Computed values

| Crystal | Space group | Case | Functional | Remark | Formation energy [eV] |
|---|---|---|---|---|---|
| WCo2Pt | I-4m2 | neutral W vacancy, 36-atom cell, from the pure elements | DFT-PBEsol | - | 2.4 |
| Ti2Rh | Cmcm | neutral Rh vacancy, 36-atom cell, Ti-rich | DFT-HSE06 | doubtful: it includes the strain energy of another functional's geometry | 0.9 |
| Mo₂Ta₂Se₅Te₃ | P3m1 | neutral vacant selenium site (site 2 of 5), 36-atom cell, from the pure elements | r2SCAN+rVV10 | - | 3.4 |
| intermetallic Mg₃Pt₃Al₂ | P6₃/mcm | neutral vacant aluminum site, 32-atom cell, from the pure elements | DFT-r2SCAN | doubtful | 2.4 |
| intermetallic Au₃Ag₂ | I4/mmm | neutral vacant gold site (next to 4 Ag and 8 Au), 25-atom cell, Ag-rich | DFT-PBEsol | - | 0.8 |
| In4GaAl3N8 | Pm | neutral Ga-on-In antisite (site 4 of 4), 32-atom cell, from the pure elements | TM | doubtful: it includes the strain energy of another functional's geometry | -1.3 |
| yttrium scandium nitride Y₃Sc₄N₇ | Immm | neutral vacant nitrogen site (site 2 of 4), 28-atom cell, from the pure elements | rSCAN | doubtful: it includes the strain energy of another functional's geometry | 3.9 |
| tantalum niobium tungsten carbide Ta₂NbW₃C₆ | Cm | neutral vacant tantalum site (site 2 of 2), 24-atom cell, from the pure elements | GAM | doubtful: it includes the strain energy of another functional's geometry | 5.4 |
| titanium gallium carbide Ti₄GaC₂ | Cmcm | neutral antisite gallium on the carbon sublattice, 42-atom cell, from the pure elements | DFT-PBEsol | - | 3.7 |
| GaAl5As2Sb4 | P3m1 | neutral As-on-Sb antisite (site 4 of 4), 48-atom cell, from the pure elements | DFT-r2SCAN | - | -0.7 |
| nickel gallium germanide Ni₄Ga₃Ge | R3 | neutral vacant germanium site, 32-atom cell, from the pure elements | DFT-PBEsol | - | 2.1 |
| intermetallic Ca₄MgAg₃ | P4/mmm | neutral vacant silver site (site 3 of 3), 32-atom cell, from the pure elements | DFT-r2SCAN | - | 0.7 |
| cesium magnesium iodide Cs₂MgI₄ | I4/mmm | neutral vacant iodine site (next to 2 Mg), 35-atom cell, from the pure elements | DFT-PBEsol | - | 3.2 |
| intermetallic LaHg₂Tl | Fm-3m | neutral antisite lanthanum on the mercury sublattice, 32-atom cell, from the pure elements | PET-OMat-S (machine-learned potential) | - | 1.0 |
| NbW2 | P-3m1 | neutral W-on-Nb antisite, 36-atom cell, Nb-rich | DFT-HSE06 | doubtful: it includes the strain energy of another functional's geometry | 0.2 |
| NbAlCN | P3m1 | neutral antisite aluminum on the carbon sublattice, 36-atom cell, from the pure elements | DFT-PBEsol | - | 3.8 |
| cesium tin mercury telluride Cs₂SnHg₂Te₄ | P-1 | neutral vacant cesium site, 36-atom cell, from the pure elements | DFT (LDA) | doubtful: it includes the strain energy of another functional's geometry | 2.7 |
| ReNbS₂Te₂ | Imm2 | neutral antisite tellurium on the sulfur sublattice (next to 1 Nb and 2 Re), 36-atom cell, from the pure elements | DFT-r2SCAN | - | 1.2 |
| Rh6PtGa | C2/m | neutral Ga-on-Pt antisite, 32-atom cell, from the pure elements | vdW-DF3-opt2 | doubtful: it includes the strain energy of another functional's geometry | -1.3 |
| Al6P2AsSb3 | P3m1 | neutral P vacancy (site 2 of 2), 48-atom cell, from the pure elements | DFT-r2SCAN | doubtful | 4.0 |
| Ir3NiSi2 | P-4m2 | neutral Ir-on-Si antisite, 24-atom cell, from the pure elements | AM05 | doubtful: it includes the strain energy of another functional's geometry | 3.7 |
| ordered In₀.₇₅Al₀.₂₅N | Pmm2 | neutral vacant aluminum site, 32-atom cell, from the pure elements | DFT-PBEsol | - | 9.1 |
| lithium indium aluminum selenide Li₂InAlSe₄ | I-42m | neutral antisite aluminum on the lithium sublattice, 40-atom cell, from the pure elements | DFT-r2SCAN | - | 3.1 |
| intermetallic TiFeCoGa | F-43m | neutral antisite iron on the cobalt sublattice, 32-atom cell, from the pure elements | DFT-HSE06 | doubtful: it includes the strain energy of another functional's geometry | 1.4 |